First-principles data

- (100) K2NiF4-type ZrBa2O4 surface, 4.2-Å-thick slab: WC (remark: doubtful: it includes the strain energy of another functional's geometry) surface energy 0.82 J/m²
- Au2SnSb2 (R-3m), (10-11) surface, 10.6 Å film: r2SCAN+D3(BJ) surface energy 0.92 J/m²
- wurtzite MnTe (P63mc), (11-20) surface, 8.9 Å film: optB86b-vdW (remark: not the ground state; doubtful: it includes the strain energy of another functional's geometry) surface energy 0.46 J/m²
- Zn2InAl2 (I4/mmm), (100) surface, 4.0 Å film: BEEF-vdW surface energy 0.80 J/m²
- Hg3Zn2Te5 (I-4m2), (100) surface, 8.9 Å film: rMS-RPBEl (remark: doubtful: it includes the strain energy of another functional's geometry) surface energy 0.09 J/m²
- niobium germanide (NbGe) (P2_13, #198), (001) surface plane, 15.3-Å-thick slab: r2SCAN+SOC surface energy 1.78 J/m²
- scandium iron aluminum germanide (Sc2FeAl4Ge2) (I4/mmm, #139), (101) surface plane, 7.8-Å-thick slab: PET-MAD-S 1.6 (machine-learned potential) surface energy 1.72 J/m²
- (100) Cd4AsSe2I surface (I-42m, #121), 6.2-Å-thick slab: r2SCAN meta-GGA surface energy 0.38 J/m²